Simulation summary

Formula, Symmetry, Theory, "Theoretical smallest direct band-gap energy E_g,dir [eV]"
CoAlB₃O₇(OH), "Fmm2, #42", HSE06, 3.61